First-principles data

Task: estimate the PBEsol result for the (111) face of germanium-I (H-capped slab of thickness 9.8 Å).
Answer: surface energy referenced to the bulk and molecular H2 0.311 J/m²

Q: What does LDA give for the (001) face of diamond cubic silicon (H-capped slab of thickness 14.9 Å) (remark: doubtful: it includes the strain energy of another functional's geometry)?
A: The surface energy referenced to the bulk and molecular H2 is 0.341 J/m².

Task: estimate the PET-OMat-S (machine-learned potential) result for the (10-10) face of lonsdaleite (carbon) (H-capped slab of thickness 17.4 Å).
Answer: surface energy referenced to the bulk and molecular H2 -0.875 J/m²

Task: estimate the PBEsol result for the (110) surface of SnGe (F-43m) (8.8 Å film, hydrogen-capped) (remark: doubtful: it includes the strain energy of another functional's geometry).
Answer: surface energy referenced to the bulk and molecular H2 0.421 J/m²

Task: estimate the r2SCAN result for the (10-10) face of 2H-silicon carbide (H-capped slab of thickness 8.0 Å) (remark: doubtful: it includes the strain energy of another functional's geometry).
Answer: surface energy referenced to the bulk and molecular H2 -0.002 J/m²

Task: estimate the PET-OMAD-S (machine-learned potential) result for the (100) face of ordered Si0.5Ge0.5 (#53) (H-capped slab of thickness 4.0 Å).
Answer: surface energy referenced to the bulk and molecular H2 0.220 J/m²

Task: estimate the PET-MAD-S 1.6 (machine-learned potential) result for the (11-20) face of ordered Sn0.25Si0.25Ge0.5 (#156) (H-capped slab of thickness 8.2 Å).
Answer: surface energy referenced to the bulk and molecular H2 0.373 J/m²

Q: What does PET-OMAD-S (machine-learned potential) give for the (110) face of α-tin (H-capped slab of thickness 6.9 Å)?
A: The surface energy referenced to the bulk and molecular H2 is 0.493 J/m².

Q: What does r2SCAN give for the (11-20) face of ordered Si0.5Ge0.25Sn0.25 (#156) (H-capped slab of thickness 6.2 Å) (remark: doubtful: it includes the strain energy of another functional's geometry)?
A: The surface energy referenced to the bulk and molecular H2 is 0.201 J/m².

Q: What does PBE give for the (001) face of ordered Sn0.5Si0.5 (#51) (H-capped slab of thickness 12.2 Å)?
A: The surface energy referenced to the bulk and molecular H2 is 0.837 J/m².

Task: estimate the PET-OMAD-S (machine-learned potential) result for the (11-20) face of ordered Sn0.5Ge0.25Si0.25 (#160) (H-capped slab of thickness 4.3 Å).
Answer: surface energy referenced to the bulk and molecular H2 0.345 J/m²